| formula | theory | remark | energy relative to the diamond structure [meV/atom] |
|---|---|---|---|
| hexagonal diamond Si | rSCAN | doubtful: it includes the strain energy of another functional's geometry | 13.42 |